First-principles data

Calculations on Y2H2SOSe2 (space group Pm) with HSE06 yield a calculated band gap Eg of 2.61 eV. Calculations on Ga4Te3Se (space group P3m1) (+1.5% shear strain between [0001] and [11-20]) with r2SCAN+D3(BJ) yield a lowest ω_opt(Γ) (< 0 if imaginary) of 16.34 1/cm.